the reaction C2H5* → C2H4* + H* on Rh(211)
functional: RPBE//rev-vdW-DF2
activation barrier relative to the adsorbed reactant: 0.26 eV

reaction Ti(CH3CH(CH3)O)* → Ti(CH3C(CH3)O)* + H* on Si-terminated C49-TiSi2(021) (axes a < c < b)
functional: optB88-vdW//rev-vdW-DF2
remark: the same calculation in rev-vdW-DF2 missed its lab check; the barrier may be too low, as DFT didn't follow the whole path
activation barrier relative to the adsorbed reactant: 0.99 eV

the reaction C2H6* → 2 CH3* on Ir(111)
functional: RPBE//rev-vdW-DF2
remark: only an estimate, as no saddle converged; the reactant is unbound in this method, so this means little
activation barrier relative to the adsorbed reactant: 2.15 eV

surface reaction PF(ads) → F(ads) + P(ads) on Mo(110)
functional: rev-vdW-DF2
remark: this method missed its lab check
activation barrier relative to the adsorbed reactant: 0.51 eV

the reaction CH3NC(CH3)(O)NCH3* → Me-amd* + O* on Ru(10-11), Me-amd: N,N'-dimethylacetamidinate
functional: RPBE//rev-vdW-DF2
activation barrier relative to the adsorbed reactant: 0.46 eV

the reaction HBr* → Br* + H* on Al-terminated Al3Ta(110)
functional: optB88-vdW//rev-vdW-DF2
remark: the same calculation in rev-vdW-DF2 missed its lab check
activation barrier relative to the adsorbed reactant: 0.10 eV
transition-state energy relative to the gas-phase reactant: -0.24 eV

the reaction SiI2CH3* → SiICH3* + I* on Si-terminated TiSi(210) (axes b < c < a)
functional: optB88-vdW//rev-vdW-DF2
remark: the same calculation in rev-vdW-DF2 missed its lab check; the top lies below the separated reactants or products
activation barrier relative to the adsorbed reactant: 0.05 eV

splitting of HCOOH* into co-products HCO* and OH* on the (111) face of nickel
functional: RPBE//rev-vdW-DF2
activation barrier relative to the adsorbed reactant: 1.10 eV
transition-state energy relative to the gas-phase reactant: 1.05 eV

bond cleavage in CHC* yielding C2* and H* on the Co/Si-terminated (100) facet of CoSi decorated with Si adatoms at 13.7 nm⁻², cell cross-section 1.17 nm^2
functional: optB88-vdW//rev-vdW-DF2
remark: the same calculation in rev-vdW-DF2 missed its lab check on clean surfaces' barriers
activation barrier relative to the adsorbed reactant: 1.93 eV
E_TS(covered) − E_TS(clean), both relative to the gas phase: 0.73 eV

reaction Al(CH3CH(CH2)CH3)2(hfac)* → Al(CH3CH(CH2)CH3)2* + hfac* on Al-terminated θ-CuAl2(001), hfac: hexafluoroacetylacetonate
functional: r2SCAN+rVV10//rev-vdW-DF2
remark: the same calculation in rev-vdW-DF2 missed its lab check; DFT didn't follow the whole path
activation barrier relative to the adsorbed reactant: 0.94 eV
transition-state energy relative to the gas-phase reactant: -1.82 eV

reaction Ru(acac)(CO)2* → Ru(CO)2* + acac* on Ru/Si-terminated CsCl-type RuSi(110), acac: acetylacetonate
functional: r2SCAN+rVV10//rev-vdW-DF2
remark: the same calculation in rev-vdW-DF2 missed its lab check; the saddle is mainly another motion than the bond's breaking
activation barrier relative to the adsorbed reactant: 1.61 eV

cleavage of hydrogen from surface-bound SiH3Br, with SiH2Br and H both staying adsorbed, on tetragonal WSi2(112) terminated by silicon
functional: optB88-vdW//rev-vdW-DF2
remark: the same calculation in rev-vdW-DF2 missed its lab check
activation barrier relative to the adsorbed reactant: 0.55 eV
transition-state energy relative to the gas-phase reactant: 0.10 eV